Simulation summary

We ran DFT-PBE on Cd2Zn4S3Te2Se in Cm and found that its energy of mixing ΔE_mix (reference states: Cd2Zn4S3Te3 and Cd2Zn4S3Se3, both in space group Cm) is 21.95 meV per atom.